First-principles data

With DFT (PBEsol), we obtain for calcium manganese chromium selenide (CaMnCr<sub>4</sub>Se<sub>8</sub>) [F-43m, no. 216] a m<sub>e</sub>* of 0.30 m0.
With optPBE-vdW, we obtain for RuNO<sub>2</sub>F<sub>6</sub> [Cmmm, no. 65] (at 6 GPa) a mean atomic volume of 11.4 A^3/atom.
Calculations on calcium tin nitride (CaSn<sub>2</sub>N<sub>2</sub>) [R-3m, no. 166] with SevenNet-l3i5+D3(BJ) (machine-learned potential) (remark: doubtful: it relaxed to a cell whose proportions differ from the given one's by over 8%) yield a mean atomic volume of 16.1 A^3/atom.
Calculations on Cs2CoCl5F [I4mm] with DFT (PBEsol) yield a mean atomic volume of 27.5 A^3/atom.
With DFT (PBEsol), we obtain for Rb<sub>2</sub>PdSeS [C2/m, no. 12] a polycrystalline transverse sound velocity of 1.810 km s⁻¹ and a Debye temperature Θ<sub>D</sub> from the average sound velocity of 200.1 K.
Calculations on MgZn3Se4 [P-4m2] with SevenNet-l3i5 (machine-learned potential) yield a bulk modulus K of 53 GPa.
With WC, we obtain for sodium yttrium silver selenide (NaY<sub>2</sub>AgSe<sub>4</sub>) [P2/m, no. 10] (-1% uniaxial strain along [010]) a calculated lowest direct bandgap of 1.836 eV.
With PET-MAD-S 1.6 (machine-learned potential), we obtain for strontium lead sulfide (SrPb<sub>2</sub>S<sub>3</sub>) [P-3m1, no. 164] a mean atomic volume of 27.1 A^3/atom.
With r2SCAN+rVV10, we obtain for the Ag-Cu-Al compound AgCu<sub>2</sub>Al [P4/mmm, no. 123] an average DOS within approximately ±0.2 eV of the Fermi level of 0.258 states/eV per atom and an average v<sub>F</sub> of 11.24 10⁵ m/s.
With rVV10, we obtain for Li2TeIBr5 [Cm] a lowest ω<sub>opt</sub>(Γ) (< 0 if imaginary) of 56.76 cm⁻¹.
With mBEEF, we obtain for nickel aluminum germanide (Ni<sub>4</sub>AlGe<sub>3</sub>) [Im-3m, no. 229] a calculated electronic band gap of 0.00 eV.
With MS2, we obtain for Ti2VSi2 [P4/mbm] (-1% uniaxial strain along [110]) an average DOS within approximately ±0.2 eV of the Fermi level of 0.502 states/eV per atom.